r²SCAN predicts that La4RhSb (C2/c) has a CIELAB lightness of 75, a CIE 1976 a* coordinate of 3, a CIE b* of 5 and a chroma C* of 6.
r²SCAN predicts that FeMoBaP2 (I-4m2, No. 119) has a CIELAB lightness of 70, a CIE 1976 a* coordinate of -1, a CIE b* of -2 and a chroma C* of 2.
r²SCAN gives Sn2Pt7YGe2 (I4/mmm, No. 139) a CIELAB lightness of 78, a CIE 1976 a* coordinate of 3, a CIE b* of -3 and a chroma C* of 4.
r²SCAN predicts that RhRuCrSi (F-43m, No. 216) has a CIELAB lightness of 78, a CIE 1976 a* coordinate of 0.00, a CIE b* of 2 and a chroma C* of 2.
r2SCAN+rVV10 gives PdNa2Cl5 (Cmcm, No. 63) a CIELAB lightness of 60, a CIE 1976 a* coordinate of 2, a CIE b* of 19 and a chroma C* of 20.
r²SCAN gives Sn2MgY (P4/mmm, No. 123) a CIELAB lightness of 82, a CIE 1976 a* coordinate of 3, a CIE b* of 0.00 and a chroma C* of 3.
r²SCAN gives ZnPt4Pd4 (I4/mmm, No. 139) a CIELAB lightness of 87, a CIE 1976 a* coordinate of 1, a CIE b* of 5 and a chroma C* of 5.
r²SCAN predicts that gamma-CuTi-type AgTi has a CIELAB lightness of 84, a CIE 1976 a* coordinate of -4, a CIE b* of 12 and a chroma C* of 13.